DFT-PBEsol predicts that orthorhombic Mg2La3Sn [Cmmm, orthorhombic] (+2.4% uniaxial strain along [010]) has an average DOS within approximately ±0.2 eV of the Fermi level of 0.959 states/eV per atom, an energy relative to the unstrained structure of 1.657 meV atom⁻¹ and a uniaxial stress (+ tensile, − compressive) of 0.771 GPa.

DFT-r2SCAN predicts that tetragonal Mn2AgSnSe4 [I-42m, tetragonal] has a formation energy of -0.57 eV atom⁻¹.

HSE12s predicts that tetragonal Rh3IrAl4 [P4/mmm, tetragonal] has a V/N of 13.0 Å3/atom.

DFT (LDA) predicts that tetragonal V2CrCu [P4/mmm, tetragonal] has a V/N of 11.8 Å3/atom.